Q: What does r²SCAN+rVV10 give for the reaction SiH2Cl* → SiH2* + Cl* (decomposition of an adsorbed fragment; the group's Cl moves to a surface Ge atom that is three or more bonds from its site, and its Si atom bonds to a surface Ge atom that is two bonds from its site) at the two atoms of one dimer (Ge-SiH2Cl and Ge-Cl) on otherwise clean Ge(001)-2×1 (2.56 nm² cell) (remark: other bonds change too)?
A: The zero-point correction to the activation barrier is -0.03 eV.

Task: estimate the r²SCAN+rVV10 result for the etch step (*F)3(*O)2(*OH)HfF → the surface without it + HfF4(g) (HfF4 leaving; once the site has reacted with 4 HF) on clean monoclinic HfO$_2$(001) surface (1.06 nm^2 surface supercell) (remark: it's only for a move to another site; the saddle may be that of another motion; the surface is metastable, as it has a lower form).
Answer: zero-point correction to the activation barrier -0.04 eV

Task: estimate the r²SCAN+rVV10 result for the reaction BH2* → BH* + H* (decomposition of an adsorbed fragment; the group's H moves to a surface Si atom that is three or more bonds from its site, and its B atom bonds to a surface Si atom that is two bonds from its site) at the two atoms of one dimer (Si-BH2 and Si-H) on otherwise clean 2×1-reconstructed Si(001) under an in-plane strain of −1.5% (periodic surface cell, 2.29 nm²) (remark: the surface rearranged as it relaxed).
Answer: zero-point correction to the activation barrier (from the start of the path) -0.12 eV

Q: What does r²SCAN+rVV10 give for the etch step *ReF3 + *F → ReF4(g) (the Re is an adatom, and takes F from the terrace) on Re(0001) with 1.0 F/nm² on the terrace (1.05 nm^2 surface supercell)?
A: The zero-point correction to the activation barrier is -0.01 eV.

Q: What does r²SCAN+rVV10 give for the etch step (*O)2SiF2 + CF2(g) → (*O)SiF2-CF2-*O (CF2 inserting into the Si-O back bond) on amorphous SiO$_2$ surface with 4.1 fluorine atoms per square nanometer (site with one Si having initial d(Si–F) = 1.56, 1.58 Å and d(Si–O) = 1.60, 1.61 Å, breaking the 1.61 Å bond, cell area 1.45 nm²) (remark: one patch of a glass that a learned potential made; one site of one small amorphous model; the surface is metastable, as it has a lower form)?
A: The zero-point correction to the activation barrier (from the adsorbed state) is 0.03 eV, the zero-point correction to the transition-state energy (relative to the separated reactants) is 0.06 eV, the zero-point correction to the adsorption energy before reaction is 0.04 eV and the zero-point correction to the reaction energy (from the separated reactants to the product) is 0.11 eV.

Task: estimate the r²SCAN+rVV10 result for the reaction O-H* + Si2H6 → O-SiH3* + SiH4 (first ligand exchange) on hydroxylated α-Al$_2$O$_3$(0001) with 15.3 bridging OH/nm² (periodic surface cell, 1.37 nm²).
Answer: zero-point correction to the activation barrier (from the adsorbed state) -0.05 eV, zero-point correction to the transition-state energy (relative to the separated reactants) -0.01 eV, zero-point correction to the adsorption energy before reaction 0.04 eV and zero-point correction to the reaction energy (from the separated reactants to the separated products) -0.09 eV

Q: What does r²SCAN+rVV10 give for the reaction GeH4(g) → GeH3* + H* (dissociative adsorption) at the two atoms of one dimer (bare Si and bare Si) on clean Si(001)-(2×1) with one top-layer As neighbour that is not bonded to the reaction site, at the nearest like site (periodic surface cell, 2.36 nm²)?
A: The zero-point correction to the activation barrier (from the adsorbed state) is -0.02 eV, the zero-point correction to the transition-state energy (relative to the separated reactants) is 0.00 eV, the zero-point correction to the adsorption energy before reaction is 0.03 eV and the zero-point correction to the reaction energy (from the separated reactants to the product) is 0.05 eV.

Q: What does r²SCAN+rVV10 give for the reaction H* + H* → H2(g) (recombinative desorption) at two top atoms that surface each other across a trough (Si-H and Ge-H) on H-covered Si(110) (periodic surface cell, 1.25 nm²)?
A: The zero-point correction to the activation barrier is -0.09 eV and the zero-point correction to the reaction energy (to the separated products) is -0.15 eV.

Q: What does r²SCAN+rVV10 give for the etch step *RuO3 + *Cl → RuO3Cl(g) (the Ru is an adatom, and takes Cl from the terrace) on Ru(0001) with 6.0 Cl/nm² on the terrace (1.01 nm^2 surface supercell) (remark: the saddle may be that of another motion)?
A: The zero-point correction to the activation barrier is -0.02 eV.

Q: What does r²SCAN+rVV10 give for the reaction CH3* → CH2* + H* (decomposition of an adsorbed fragment; the group's H moves to a surface C atom that is two bonds from its site) at two neighbouring top atoms (C-CH3 and bare C) on 4H-SiC(000$\bar{1}$), otherwise H-terminated (periodic surface cell, 0.98 nm²)?
A: The zero-point correction to the activation barrier is -0.17 eV and the zero-point correction to the reaction energy is -0.09 eV.

Task: estimate the r²SCAN+rVV10 result for the reaction N-H* + SiMe3(NMe2) → N-SiMe3* + HNMe2 (first ligand exchange) on β-Si$_3$N$_4$(10$\bar{1}$0) with 4.5 surface NH$_2$ and 4.5 surface NH species per square nanometre (periodic surface cell, 1.32 nm²).
Answer: zero-point correction to the activation barrier (from the adsorbed state) -0.01 eV, zero-point correction to the transition-state energy (relative to the separated reactants) -0.01 eV, zero-point correction to the adsorption energy before reaction 0.00 eV and zero-point correction to the reaction energy (from the separated reactants to the separated products) 0.02 eV